Formula  Space group  System  Functional  Result
Ga3Al2PAs4  Cm  -  GGA-PBE  mean distance from Ga to its 4 nearest neighbours 2.467 Å
(100) MgK2Cl4 surface  I4/mmm  4.9-Å-thick slab  GGA-PBEsol  ionization potential 6.50 eV
MoW2S6  Cm  2D sheet, 1-layer-thick film  HSE06@PBE  ionization potential 5.99 eV
lautite (CuAsS)  -  (001) surface, 5.5-Å-thick slab  GGA-PBE  surface energy 0.79 J/m²